Simulation summary

At the DFT-r2SCAN level, SrNb2Se4 (space group Pbcm) shows a formation enthalpy of -1.4 eV atom⁻¹.
According to DFT-PBEsol, SmIr3B (space group Cm) has a formation enthalpy of -0.6 eV atom⁻¹.
At the DFT-r2SCAN level, V15IrIn15SbO64 (space group P1) shows a formation enthalpy of -2.2 eV atom⁻¹.
At the DFT-r2SCAN level, SnSr4NaSe2S2 (space group Pmmn) shows a formation enthalpy of -1.9 eV atom⁻¹.
According to r2SCAN+rVV10, Sn2Ca2SeS3 (space group I4/mmm) has a formation enthalpy of -1.4 eV atom⁻¹.
According to DFT-r2SCAN, Y6Co2Zn (space group Immm) has a formation enthalpy of -0.1 eV atom⁻¹.
According to HSE06+D3, Al2Mg3O3N2 (space group R3m) has a formation enthalpy of -2.3 eV atom⁻¹.
At the DFT-r2SCAN level, B2 RhMg shows a formation enthalpy of -0.5 eV atom⁻¹.